Simulation summary

When a neutral Ta vacancy in Hf2TaMoSi2 in Pmc21 (24-atom cell) is calculated with DFT (r2SCAN), the average DOS within approximately ±0.4 eV of the Fermi level is 0.388 states/eV per atom.